{"compound": "RhZn₂Ga(0001) surface", "space_group": "No. 194", "system": "15.8 Å film", "method": "DFT-PBEsol", "density of states within about 0.2 eV of the Fermi level [states/eV per atom]": 0.467}
{"compound": "Y₅PtS₄", "space_group": "No. 139", "method": "DFT-HSE06", "remark": "doubtful: it includes the strain energy of another functional's geometry", "formation energy [eV/atom]": -2.0}
{"compound": "La₂IrRhP₂O₂", "space_group": "No. 115", "system": "Rh-site Mo, 1 in 4", "method": "r2SCAN+rVV10", "density of states within about 0.4 eV of the Fermi level [states/eV per atom]": 0.248}
{"compound": "ZnN₂H₄Te", "space_group": "No. 4", "system": "neutral H vacancy (site 3 of 4), 32-atom cell", "method": "DFT-r2SCAN", "remark": "doubtful: differences from other cells or methods may come from unequal k-meshes, smearings or other settings", "largest spin moment on one atom [μB]": 0.266}